First-principles data

Calculations on CsK₂I₃ (#164) with vdW-DF-cx yield a volume of 47.7 Å³ per atom. With r2SCAN, we obtain for ZrSi₅C₆ (#115) a hole mass (harmonic mean over directions) of 0.616 m_e. With HSE06, we obtain for HfZrO4 (Cmmm) (+1.5% shear strain between [100] and [001]) a calculated band gap of 5.33 eV. With HSE06, we obtain for MgMn₃Se₂Te₂ (#156) a largest spin moment on one atom of 4.565 μB.